Na₃PbIn₃O₈ (sodium lead indium oxide) in R3̄m
functional: DFT-r2SCAN
electrons per atom (filled shells, Pb 6s): 0.9
band centre from the valence band top (filled shells, Pb 6s): -6.38 eV
electrons per atom (filled shells, Pb 6p): 1.0
band centre from the valence band top (filled shells, Pb 6p): -2.83 eV
electrons per atom (filled shells, In 5s): 0.6
band centre from the valence band top (filled shells, In 5s): -4.17 eV

LaZn2Al3 in C2/m
functional: DFT-r2SCAN
electrons per atom (filled shells, La 5d): 2.5
band centre from the Fermi level (filled shells, La 5d): -2.15 eV
electrons per atom (filled shells, La 4f): 0.2
band centre from the Fermi level (filled shells, La 4f): -1.47 eV
electrons per atom (filled shells, Zn 3d): 9.9
band centre from the Fermi level (filled shells, Zn 3d): -7.88 eV

RaSr₃Pd₂O₄F₄ in P4mm
functional: DFT-r2SCAN
electrons per atom (filled shells, Pd 4d): 8.6
band centre from the Fermi level (filled shells, Pd 4d): -2.56 eV
electrons per atom (filled shells, O 2p): 5.1
band centre from the Fermi level (filled shells, O 2p): -2.91 eV
electrons per atom (filled shells, F 2p): 5.8
band centre from the Fermi level (filled shells, F 2p): -4.43 eV

LiIrAl2 in Fm-3m
functional: DFT-r2SCAN
electrons per atom (filled shells, Ir 5d): 8.3
band centre from the Fermi level (filled shells, Ir 5d): -3.18 eV
electrons per atom (filled shells, Al 3p): 2.2
band centre from the Fermi level (filled shells, Al 3p): -3.94 eV

Ca₂RhPd₃As₄ (calcium rhodium palladium arsenide) in P4̄m2
functional: DFT-r2SCAN
electrons per atom (filled shells, Rh 4d): 8.4
band centre from the Fermi level (filled shells, Rh 4d): -2.62 eV
electrons per atom (filled shells, Pd 4d): 9.3
band centre from the Fermi level (filled shells, Pd 4d): -3.70 eV
electrons per atom (filled shells, As 4s): 1.7
band centre from the Fermi level (filled shells, As 4s): -11.53 eV

Pb2RhF7 in P21/c
functional: DFT-r2SCAN
electrons per atom (filled shells, F 2p): 5.6
band centre from the valence band top (filled shells, F 2p): -4.26 eV

intermetallic SrMg₂Ga₄ in Immm
functional: DFT-r2SCAN
electrons per atom (filled shells, Ga 4s): 1.2
band centre from the Fermi level (filled shells, Ga 4s): -6.40 eV
electrons per atom (filled shells, Ga 4p): 2.8
band centre from the Fermi level (filled shells, Ga 4p): -2.32 eV

ZrGaSi (zirconium gallium silicide) in Cmcm
functional: DFT-r2SCAN
electrons per atom (filled shells, Si 3p): 2.7
band centre from the Fermi level (filled shells, Si 3p): -3.43 eV